Pd4La2P3 in C2, No. 5, neutral P vacancy (V_P) (6-fold site), 36-site supercell, all Δμ = 0 relative to the elemental phases by PBEsol => formation energy 3.14 eV